Calculated properties

Within HSE, Zr incorporated on the Al sublattice complexed with Cl incorporated on the O sublattice in corundum (Al2O3) (in its lowest form at each charge) (remark: the spin is unsure; the supercell may bias an open shell's anisotropy; not checked against measurements) is found to have a change in formation energy at a hydrostatic volume change of -1.5% (charge 0) of 594 meV, a change in formation energy at a hydrostatic volume change of +1.5% (charge 0) of -580 meV, a change in formation energy at -2% biaxial strain in the (001) plane (charge 0) of 1324 meV, a change in formation energy at +2% biaxial strain in the (001) plane (charge 0) of -1302 meV, a change in formation energy at -1% strain under uniaxial stress along [100] in the most favourable orientation (charge 0) of 207 meV and a change in formation energy at +1% strain under uniaxial stress along [100] in the most favourable orientation (charge 0) of -250 meV.
Within HSE, As on N's site next to Mn on Ga's site in wurtzite GaN in P63mc (in its lowest form at each charge) (remark: not checked against measurements) is found to have a change in formation energy at a hydrostatic volume change of -1.5% (charge 0) of 319 meV, a change in formation energy at a hydrostatic volume change of +1.5% (charge 0) of -313 meV, a change in formation energy at -2% biaxial strain in the (001) plane (charge 0) of 892 meV, a change in formation energy at +2% biaxial strain in the (001) plane (charge 0) of -865 meV, a change in formation energy at -1% strain under uniaxial stress along [100] in the most favourable orientation (charge 0) of 147 meV and a change in formation energy at +1% strain under uniaxial stress along [100] in the most favourable orientation (charge 0) of -152 meV.
Ga incorporated on the Si sublattice complexed with As incorporated on the Si sublattice in alpha-quartz O2Si in P3_221, #154 (in its lowest form at each charge) was studied in HSE (remark: the pair may not be bound; not checked against measurements), where its change in formation energy at a hydrostatic volume change of -1.5% (charge -2, Fermi level at the valence band top) equals 75 meV, its change in formation energy at a hydrostatic volume change of +1.5% (charge -2, Fermi level at the valence band top) equals -73 meV, its change in formation energy at -2% biaxial strain in the (001) plane (charge -2, Fermi level at the valence band top) equals 121 meV, its change in formation energy at +2% biaxial strain in the (001) plane (charge -2, Fermi level at the valence band top) equals -126 meV, its change in formation energy at -1% strain under uniaxial stress along [100] in the most favourable orientation (charge -2, Fermi level at the valence band top) equals 6 meV and its change in formation energy at +1% strain under uniaxial stress along [100] in the most favourable orientation (charge -2, Fermi level at the valence band top) equals -60 meV.
A Co interstitial in AsGa (in its lowest form at each charge) was studied in HSE, where its change in formation energy at a hydrostatic volume change of -1.5% (charge +1, Fermi level at the valence band top) equals 48 meV, its change in formation energy at a hydrostatic volume change of +1.5% (charge +1, Fermi level at the valence band top) equals -45 meV, its change in formation energy at -2% biaxial strain in the (001) plane (charge +1, Fermi level at the valence band top) equals 151 meV, its change in formation energy at +2% biaxial strain in the (001) plane (charge +1, Fermi level at the valence band top) equals 64 meV, its change in formation energy at -1% strain under uniaxial stress along [110] (charge +1, Fermi level at the valence band top) equals 77 meV and its change in formation energy at +1% strain under uniaxial stress along [110] (charge +1, Fermi level at the valence band top) equals 16 meV.
Within HSE, an O interstitial complexed with Ga incorporated on the Si sublattice in 4H-CSi (in its lowest form at each charge) (remark: not checked against measurements) is found to have a change in formation energy at a hydrostatic volume change of -1.5% (charge +1, Fermi level at the valence band top) of 311 meV, a change in formation energy at a hydrostatic volume change of +1.5% (charge +1, Fermi level at the valence band top) of -303 meV, a change in formation energy at -2% biaxial strain in the (001) plane (charge +1, Fermi level at the valence band top) of 638 meV, a change in formation energy at +2% biaxial strain in the (001) plane (charge +1, Fermi level at the valence band top) of -499 meV, a change in formation energy at -1% strain under uniaxial stress along [100] in the most favourable orientation (charge +1, Fermi level at the valence band top) of 151 meV and a change in formation energy at +1% strain under uniaxial stress along [100] in the most favourable orientation (charge +1, Fermi level at the valence band top) of -100 meV.
Within HSE, Zn incorporated on the Al sublattice complexed with Ge incorporated on the Al sublattice in AlN (in its lowest form at each charge) (remark: not checked against measurements) is found to have a change in formation energy at a hydrostatic volume change of -1.5% (charge 0) of 85 meV, a change in formation energy at a hydrostatic volume change of +1.5% (charge 0) of -83 meV, a change in formation energy at -2% biaxial strain in the (001) plane (charge 0) of 128 meV, a change in formation energy at +2% biaxial strain in the (001) plane (charge 0) of -134 meV, a change in formation energy at -1% strain under uniaxial stress along [100] in the most favourable orientation (charge 0) of 20 meV and a change in formation energy at +1% strain under uniaxial stress along [100] in the most favourable orientation (charge 0) of -28 meV.
Within HSE, La on Hf's site next to interstitial Li in monoclinic HfO2 in P21/c (in its lowest form at each charge) (remark: not checked against measurements) is found to have a change in formation energy at a hydrostatic volume change of -1.5% (charge 0) of 348 meV, a change in formation energy at a hydrostatic volume change of +1.5% (charge 0) of -366 meV, a change in formation energy at -2% biaxial strain in the (001) plane (charge 0) of 509 meV, a change in formation energy at +2% biaxial strain in the (001) plane (charge 0) of -562 meV, a change in formation energy at -1% strain under uniaxial stress along [100] (charge 0) of 121 meV and a change in formation energy at +1% strain under uniaxial stress along [100] (charge 0) of -128 meV.
Within HSE, Co incorporated on the Zn sublattice in TeZn (in its lowest form at each charge) (remark: not checked against measurements) is found to have a change in formation energy at a hydrostatic volume change of -1.5% (charge -1, Fermi level at the valence band top) of -30 meV, a change in formation energy at a hydrostatic volume change of +1.5% (charge -1, Fermi level at the valence band top) of 27 meV, a change in formation energy at -2% biaxial strain in the (001) plane in the most favourable orientation (charge -1, Fermi level at the valence band top) of -102 meV, a change in formation energy at +2% biaxial strain in the (001) plane in the most favourable orientation (charge -1, Fermi level at the valence band top) of -74 meV, a change in formation energy at -1% strain under uniaxial stress along [110] in the most favourable orientation (charge -1, Fermi level at the valence band top) of -62 meV and a change in formation energy at +1% strain under uniaxial stress along [110] in the most favourable orientation (charge -1, Fermi level at the valence band top) of -24 meV.
Within HSE, Ca incorporated on the Y sublattice complexed with Ca incorporated on the Y sublattice in cubic O3Y2 (in its lowest form at each charge) (remark: not checked against measurements) is found to have a change in formation energy at a hydrostatic volume change of -1.5% (charge 0) of 105 meV, a change in formation energy at a hydrostatic volume change of +1.5% (charge 0) of -117 meV, a change in formation energy at -2% biaxial strain in the (001) plane in the most favourable orientation (charge 0) of -40 meV, a change in formation energy at +2% biaxial strain in the (001) plane in the most favourable orientation (charge 0) of -407 meV, a change in formation energy at -1% strain under uniaxial stress along [110] in the most favourable orientation (charge 0) of -30 meV and a change in formation energy at +1% strain under uniaxial stress along [110] in the most favourable orientation (charge 0) of -90 meV.
Ca incorporated on the Sn sublattice in tetragonal rutile O2Sn (in its lowest form at each charge) was studied in HSE (remark: not checked against measurements), where its change in formation energy at a hydrostatic volume change of -1.5% (charge -2, Fermi level at the valence band top) equals 245 meV, its change in formation energy at a hydrostatic volume change of +1.5% (charge -2, Fermi level at the valence band top) equals -242 meV, its change in formation energy at -2% biaxial strain in the (001) plane (charge -2, Fermi level at the valence band top) equals 400 meV, its change in formation energy at +2% biaxial strain in the (001) plane (charge -2, Fermi level at the valence band top) equals -354 meV, its change in formation energy at -1% strain under uniaxial stress along [100] (charge -2, Fermi level at the valence band top) equals 44 meV and its change in formation energy at +1% strain under uniaxial stress along [100] (charge -2, Fermi level at the valence band top) equals -38 meV.